Calculated properties

[r2SCAN+U] crednerite MnCuO2: Cu 3d orbital occupancy per atom = 9.6, mean energy of the filled copper 3d states measured from the valence band edge = -1.63 eV, Mn 3d orbital occupancy per atom = 4.9, mean energy of the filled manganese 3d states measured from the valence band edge = -4.25 eV, O 2p orbital occupancy per atom = 5.1, mean energy of the filled oxygen 2p states measured from the valence band edge = -4.75 eV
[r2SCAN meta-GGA] Fe4ZrCaSi4 (P4/mmm): Zr 4d orbital occupancy per atom = 3.2, mean energy of the filled zirconium 4d states measured from the Fermi level = -2.65 eV, Fe 3d orbital occupancy per atom = 6.8, mean energy of the filled iron 3d states measured from the Fermi level = -2.85 eV, Si 3p orbital occupancy per atom = 3.3, mean energy of the filled silicon 3p states measured from the Fermi level = -3.63 eV